{"formula": "MgLiKO₂", "sg": "C2/m", "case": "(1 0 0) surface plane, slab thickness = 9.3 Å", "xc": "HSE06", "calculated energy gap [eV]": 4.04}
{"formula": "SrNiCu2", "sg": "R-3m", "case": "(10-10) surface, 3.6 Å film", "xc": "PBEsol", "calculated energy gap [eV]": 0.00}
{"formula": "Ni₂Ti₃Zr₂", "sg": "C2/m", "case": "(0 1 0) surface plane, slab thickness = 9.7 Å", "xc": "HSE06", "calculated energy gap [eV]": 0.00}
{"formula": "SnVSe₄", "sg": "C2/m", "case": "ultrathin sheet, 2L", "xc": "r²SCAN", "calculated energy gap [eV]": 0.00}
{"formula": "Sn₃Pd₂Ca₃", "sg": "C2/m", "case": "(0 1 0) surface plane, slab thickness = 4.6 Å", "xc": "HSE06", "calculated energy gap [eV]": 0.00}
{"formula": "Zr₂Ge", "case": "thin (101)-oriented layer, ≈10 Å thick, Ge → Si substitution at the outermost Ge sites", "xc": "AM05", "calculated energy gap [eV]": 0.00}
{"formula": "Ru₄WTi₅", "sg": "P4/mmm", "case": "(1 0 1) surface plane, slab thickness = 9.0 Å", "xc": "HSE06", "calculated energy gap [eV]": 0.00}
{"formula": "In₄AgLa₅", "sg": "P4/mmm", "case": "(1 1 0) surface plane, slab thickness = 7.8 Å", "xc": "PBEsol", "calculated energy gap [eV]": 0.00}